DFT results

r²SCAN+rVV10 predicts that non-crystalline B59N41 (at.%, 3.486 g/cm3) (remark: a learned potential made the glass; the glass is under strong stress) has a harmonic c_V at 100 K of 0.0623 J/(g K), a harmonic c_V at 150 K of 0.186 J/(g K), a harmonic c_V at 200 K of 0.353 J/(g K), a harmonic c_V at 250 K of 0.538 J/(g K), a harmonic c_V at 300 K of 0.721 J/(g K) and a harmonic c_V at 400 K of 1.04 J/(g K).
r²SCAN+rVV10 predicts that amorphous Zn53Al24In23 oxide (remark: a learned potential made the glass) has a harmonic c_V at 100 K of 0.216 J/(g K), a harmonic c_V at 150 K of 0.313 J/(g K), a harmonic c_V at 200 K of 0.388 J/(g K), a harmonic c_V at 250 K of 0.445 J/(g K), a harmonic c_V at 300 K of 0.486 J/(g K) and a harmonic c_V at 400 K of 0.540 J/(g K).
r²SCAN+rVV10 predicts that amorphous Si72Ca28 oxynitride with 17% N (remark: a learned potential made the glass) has a harmonic c_V at 500 K of 0.926 J/(g K) and a harmonic c_V at 600 K of 0.981 J/(g K).
r²SCAN+rVV10 gives amorphous In70Mg30 oxide (remark: a learned potential made the glass) a harmonic c_V at 100 K of 0.177 J/(g K), a harmonic c_V at 150 K of 0.267 J/(g K), a harmonic c_V at 200 K of 0.337 J/(g K), a harmonic c_V at 250 K of 0.387 J/(g K), a harmonic c_V at 300 K of 0.422 J/(g K) and a harmonic c_V at 400 K of 0.465 J/(g K).